At the transition-state theory on ωB97M-V//r2SCAN+rVV10 level, the reaction O-H* + Hf(NMe2)4 → O-Hf(NMe2)3* + HNMe2 (Hf(NMe2)4 = tetrakis(dimethylamido)hafnium) at a full inhibitor layer of butyl(dimethylamino)dimethylsilane (bound by SiMe2(nBu)(NMe2) + H* → SiC6H15* + C2H7N; 2.5 per nm²), less one molecule per cell, on a-HfO₂ (6.7 OH/nm²) (1.19 nm² supercell, gas pressure 10 Pa) (remark: not checked against measurements; one patch of a glass that a learned potential made; with estimated vibrations) shows an Arrhenius activation energy of the reaction from the adsorbed state at 250 °C of 0.08 eV, a log10 of the rate constant from the adsorbed state in s⁻¹ at 250 °C of 12.3, a log10 of the back-reaction rate constant in s⁻¹ at 250 °C of 6.4 and a log10 of the reactive uptake coefficient at 250 °C of -3.9.
At the ωB97M-V//r2SCAN+rVV10 level, the reaction O-H* + Si(nPr)(OMe)3 → O-Si(nPr)(OMe)2* + MeOH (Si(nPr)(OMe)3 = trimethoxy(propyl)silane) on native oxide of tungsten, modeled as amorphous WO₃ with 4.1 OH per nm² (surface cell area 1.46 nm²) (remark: r2SCAN+rVV10 missed its lab check on barriers; a higher saddle may lie on the way; an approximate top, which may be no true saddle; one patch of a glass that a learned potential made) shows an activation barrier from the adsorbed state of 0.69 eV and a transition-state energy relative to the separated reactants of -0.57 eV.